With r²SCAN, we obtain for HgSnAs2 [Cm] a DOS within ~0.2 eV of EF of 0.195 states/eV per atom and a mean Fermi speed of 4.078 10⁵ m/s.